Crystal & Symmetry & System & Functional & Remark & Result \\
\hline
C_O + H near the interface of amorphous Al$_{2}$O$_{3}$ on amorphous InGaZnO$_{4}$ & - & z = 6.9 Å into amorphous InGaZnO$_{4}$, with z = 0 at interface 1 & DFT-HSE06 & one site in one model; includes a wider rearrangement of the stack; an unsure charge correction; the passivant doesn't stay bonded at the defect; its depth differs with its charge; not checked against measurements & binding energy relative to interstitial H 4.7 Å into amorphous InGaZnO$_{4}$, bound positive, Fermi level at the amorphous InGaZnO$_{4}$ valence band edge -0.20 eV; E$_{bind}$ (> 0 if bound) relative to interstitial H 4.7 Å into amorphous InGaZnO$_{4}$, E$_{F}$ at mid-gap (a-InGaZnO$_{4}$) -0.20 eV; E$_{bind}$ (> 0 if bound) relative to interstitial H 4.7 Å into amorphous InGaZnO$_{4}$, E$_{F}$ at CBM (a-InGaZnO$_{4}$) -0.20 eV \\
clean Ru(0001) & - & ordered monolayer of the carboxylic acid C12H25NO2 (R-COOH → RCOO* + ½ H2, R = 11-aminoundecyl), coverage 3.97 molecules nm⁻², 1 per surface cell & rev-vdW-DF2 & this kind of calculation missed its lab check & z$_{max}$(molecules) − z$_{max}$(uncoated surface), excluding H atoms 13.3 Å \\
a-HfO$_{2}$/a-InGa$_{3}$Zn$_{2}$O$_{8}$ stack & - & O vacancy with added 2 H (charge +4; 1.0 Å into the amorphous HfO2 from the interface; nearest its centre are O at 1.5 Å, H at 1.6 Å and O at 1.8 Å) in a stack & PBEsol on HSE06 geometries & atoms' shifts narrowly missed their lab check; one small model of the interface; includes a wider rearrangement of the stack; the passivant doesn't stay bonded at the defect & defect-induced initial-state O 1s CLS of a single atom at 1.5 Å from the centre of the defect 1.54 eV; defect-induced initial-state O 1s CLS of a single atom at 1.8 Å from the centre of the defect 0.57 eV; defect-induced initial-state Hf 4f CLS of a single atom at 2.0 Å from the centre of the defect 0.81 eV; defect-induced O 1s XPS binding energy shift in the initial-state approximation for the one atom of the lower-valued of 2 types located 2.3 Å from the center of the defect 0.59 eV; defect-induced O 1s XPS binding energy shift in the initial-state approximation for the one atom of the higher-valued of 2 types located 2.3 Å from the center of the defect 1.17 eV; defect-induced initial-state Hf 4f CLS of a single atom at 2.4 Å from the centre of the defect 0.84 eV \\
HfZrO4 & Pc & Al on Zr's site next to La on Hf's site, polar orthorhombic phase, Hf and Zr in alternate (001) planes, charge -2, atom: O with 1 Al at 1.81 Å, 1 Zr at 2.06 Å and 1 La at 2.41 Å, 1.8 Å from the defect & DFT-r2SCAN & - & ground-state Bader charge of O -1.44 e; Bader charge difference Δq of O (defective minus pristine crystal) -0.12 e \\
AlH$_{2}$* → AlH* + H* on η2-CuAl(001) (Al/Cu-terminated, axis convention b < c < a) & - & - & RPBE//rev-vdW-DF2 & - & energy barrier for the surface reaction from the adsorbed initial state 0.52 eV \\
amorphous In-Ga-Zn oxide (In:Ga:Zn = 2:3:1) & - & O atom (bonded to 2 In and 2 Ga at 1.83 to 2.30 Å), defect-free, quenched sample 6 & DFT-r2SCAN & such values missed their lab check; a learned potential made the glass; the sign means little, as η is near 1 & oxygen-17 quadrupolar coupling C_Q -3.53 MHz; electric field gradient asymmetry parameter 0.90 \\
the gas-phase protolysis Ga(C2H5)2I + HI → Ga(C2H5)I2 + C2H6 & - & - & transition-state theory with Eckart tunneling on CCSD(T)//ωB97X-D3(BJ) & the same calculation in ωB97M-V missed its lab check on rates; its basis overbinds saddles with such heavy atoms, so the barrier is probably too low & decadic logarithm of the reaction rate constant in cm³ per molecule per second at 100 °C in the high-pressure limit -17.4; decadic logarithm of the reaction rate constant in cm³ per molecule per second at 200 °C in the high-pressure limit -16.6; decadic logarithm of the reaction rate constant in cm³ per molecule per second at 300 °C in the high-pressure limit -16.1; decadic logarithm of the reaction rate constant in cm³ per molecule per second at 400 °C in the high-pressure limit -15.6 \\
Co atom dissolved interstitially in amorphous GeO$_{2}$ & - & Fermi level in the centre of the gap & HSE06 on r²SCAN geometries & not checked against measurements; a learned potential made the glass & equilibrium charge state 2 e \\
gaseous (SiMeCl2)2 & - & name: 1,1,2,2-tetrachloro-1,2-dimethyldisilane & binary-encounter-Bethe (BEB) theory on G0W0 levels//ωB97X-D3(BJ) & this method missed its lab check & maximum total electron-impact ionization cross section 25.8 Å² \\
ZrSSe on SnS$_{2}$ with the S plane at the interface (S-Zr-Se upward), sliding from AbC AcB to AbC BaC stacking & - & atomic planes listed from the bottom, A/B/C for anions, layers strained to share one in-plane unit cell & DFT (LDA) & not checked against measurements & peak interlayer shear stress out of AbC BaC stacking 503 MPa \\
amorphous InGaZnO$_{4}$ with a surface OH density of 6.9 nm⁻² & - & band of the symmetric W-F stretch of F bonded to W (one mode per cell) at the reacting site after the step O-WF5* + H2O → O-WF4(OH)* + HF (earlier: WF6 binds at O-H and loses F as HF), slab model with a cell area of 1.2 nm² & DFT-PBEsol & not checked against measurements; one small patch, and a learned potential made the glass; the product may have lower forms & I$_{IR}$ per cell (E ⊥ surface) 39 km/mol \\
In-Zn-O in the amorphous phase (In:Zn at. ratio 1:5) & - & O atom (bonded to 1 In and 3 Zn; 3.76 Å from the defect) at an O vacancy (charge 0; the missing O was bonded to 1 In and 3 Zn; nearest metals Zn at 1.7 Å, Zn at 1.9 Å, Zn at 2.0 Å, In at 2.6 Å and Zn at 3.1 Å) & DFT-r2SCAN & not checked against measurements; a learned potential made the glass; it may ionize in a larger cell; with the core hole its sign may differ & initial-state contribution to the O 1s binding energy shift from the average over O atoms in the defect-free film -0.43 eV; O 1s binding energy shift without final-state effects, relative to the same atom in the absence of the defect -0.12 eV \\
hydrogenated amorphous SiCN with 21 atomic percent hydrogen (simulated as Si$_{46}$N$_{32}$C$_{26}$H$_{28}$) & - & reaction Si-N + H2 → Si-H + H-N of one molecule with one Si-N bond, at one 1.84 Å bond picked for a low product, with the attacked Si bonded to 1 N and 3 C, and the leaving N to 3 Si at angles of 84° and 132° to the bond & PBE0-D3(BJ) on r²SCAN+rVV10 geometries & barely checked against measurements; the glass is a bond-switching model; this glass's gap and easiest reactions may be those of defects; probably about 0.2 eV too low, to judge by coupled cluster on molecules & E$_{TS}$ (vs. free gas + empty glass) 1.18 eV; activation energy relative to the molecule's lowest-energy state next to the bond 1.30 eV \\
bixbyite In2O3 & Ia-3 & C on O's site next to F on O's site, charge 0, spin 1/2, about C1 symmetry, nucleus: In with 4 O at 2.11 to 2.23 Å and 1 C at 2.17 Å, 2.17 Å from the atom with the most spin & DFT-HSE06 & this charge is never the stable one & N↑ − N↓ in the atom's Voronoi cell 0.018 electrons; atomic s spin population ρ$_{s}$ (PAW sphere) 0.003 electrons; site-projected net spin of p character (PAW sphere) 0.012 electrons; integrated d spin density inside the atomic PAW sphere 0.006 electrons \\
a Ge vacancy near the interface of SiO2 on Si0.5Ge0.5(001) strained to Si & - & 2.0 Å into the Si0.5Ge0.5 from interface 2, at a site bonded to 1 Ge + 3 Si & DFT-HSE06 & one site in one model; one charge is only metastable; the defect moves or rebonds away from this site; includes a wider rearrangement of the stack; not converged with the cell's size; this method missed its lab check; includes rebonding & ε$_{vert}$(-1→0) − E$_{VBM}$(Si$_{0.5}$Ge$_{0.5}$) -0.16 eV; reorganization energy in the final charge state, q = -1 → 0 1.20 eV; mass-weighted distortion ΔQ (0/-1) 5.9 amu^½ Å \\
(101)-oriented α-cristobalite SiO$_{2}$ with a single-silanol surface concentration of 4.9 × 10¹⁴ cm⁻² & - & C atom (in C8H22HfN3; bonded to 3 H and C; one of 4 alike) of the adsorbed product of the step O-Hf(NEt2)3* + NH3 → O-Hf(NH2)(NEt2)2* + HNEt2 (earlier: Hf(NEt2)4 binds at O-H and loses NEt2 as HNEt2), adsorbate coverage of 0.61 per nm² & PBEsol ΔSCF on r²SCAN+rVV10 geometries & not checked against measurements; the product may have lower forms & core-level C 1s binding-energy shift (relative to C bonded to 3 H and C in gaseous Hf(NEt2)4) -0.08 eV \\
gas-phase reaction HfCpH3 → HfCpH2 + H & - & - & a collision-limit estimate on ωB97M(2)//PBE0-D3(BJ) & not checked against measurements & log10 of the upper limit to the high-pressure-limit rate constant (s⁻¹) at 200 °C -19.9; log10 of the upper limit to the high-pressure-limit rate constant (s⁻¹) at 300 °C -13.5; log10 of the upper limit to the high-pressure-limit rate constant (s⁻¹) at 400 °C -8.9 \\
zinc-blende GaAs & F-43m & C on As's site next to Ga on As's site, in its lowest form at each charge & HSEsol & the spin is unsure & trap level E$_{t}$ − E$_{v}$ (+1/0) 0.12 eV; linear pressure coefficient of ε(+1/0) − E$_{VBM}$ -16 meV/GPa; shift per unit pressure of the (+1/0) trap depth measured from the conduction band edge, E$_{C}$ − E$_{T}$ 126 meV/GPa \\
hydroxylated anatase TiO$_{2}$(001) surface (4.7 terminal OH/nm²) & - & C atom (in C8H25N4Ti; bonded to 3 H and N; one of 8 alike) of reacted Ti(NMe2)4 (turned into C8H25N4Ti (with H from the slab, on O)), adsorbate coverage of 0.78 per nm² & r²SCAN ΔSCF on r²SCAN+rVV10 geometries & not checked against measurements; the real surface's full reconstruction is left out; other products may be lower & core-level C 1s binding-energy shift relative to C bonded to 3 H and N in gaseous Ti(NMe2)4, a mean over 8 such atoms 0.44 eV; initial-state part of the C 1s shift (relative to C bonded to 3 H and N in gaseous Ti(NMe2)4, a mean over 8 such atoms) 1.50 eV; final-state (screening) part of the C 1s shift (relative to C bonded to 3 H and N in gaseous Ti(NMe2)4, a mean over 8 such atoms) -1.06 eV \\
a Ge dangling bond (backed by two Ge and one O) near the interface of SiO2 on Ge(001) & - & 0.6 Å into the Ge from interface 1 & TASK & one site in one model; the same calculation in HSE06 failed its lab check on Si and SiC & effective correlation energy U_eff at charge state 0 0.16 eV \\
precursor complex in the gas-phase ligand metathesis of ReCl$_{5}$ with Zn(C$_{2}$H$_{5}$)$_{2}$ giving Re(C$_{2}$H$_{5}$)Cl$_{4}$ and Zn(C$_{2}$H$_{5}$)Cl & - & in the S = 1 spin state & ωB97M-V//ωB97X-D3(BJ) & not checked against measurements; strong spin-orbit coupling is left out & enthalpy minus the summed enthalpies of the isolated reactants, all at 298 K -23.8 kJ mol⁻¹ \\
Si$_{2}$N$_{2}$O & Cmc2$_{1}$, no. 36 & Cr incorporated on the Si sublattice ($\mathrm{Cr_{Si}}$), net spin moment: 3 μB for charge -3, 4 μB for charge -4 & HISS & one charge is never the lowest (negative U); the same atoms are lower as another defect; the spin is unsure; an unsure charge correction; such barriers missed their lab check, and real ones can be far lower & classical thermal barrier for electron capture from the 1D configuration-coordinate model, starting charge state -3 0.00 eV; non-radiative electron-capture barrier by Marcus theory, starting from charge state -3 0.00 eV \\
amorphous Ga-Zn oxide (Ga:Zn = 5:1) & - & O atom (neighbours Ga at 1.83 Å (which has 4 O), Ga at 1.88 Å (4 O), Ga at 1.99 Å (6 O); 2.36 Å from the defect) at interstitial H (charge -1; as H on metal; nearest metals Zn at 1.6 Å, Ga at 1.7 Å, Ga at 3.0 Å, Ga at 3.1 Å and Ga at 3.6 Å) & HSE06 ΔSCF on r²SCAN geometries & not checked against measurements; a learned potential made the glass; usually not the lowest form at this charge; without the cell's charged background, about 0.2 eV higher per unit of positive charge & oxygen 1s core-level binding energy minus its mean value in the film without defects -0.41 eV \\
SiC & P63mc & N on C's site at the C core of the Frank partial of vacancy type, 4H polytype, Burgers vector 1/4[0001], line along ⟨11-20⟩, fault plane (0001), lowest core structure found, one defect per 12.3 Å of line & HSE06 on r²SCAN geometries & not checked against measurements & equilibrium charge state q at the dislocation core for E$_{F}$ = E$_{VBM}$ + E$_{g}$/2 1 e; stable q (bulk site, E$_{F}$ − E$_{V}$ = E$_{g}$/2) 1 e \\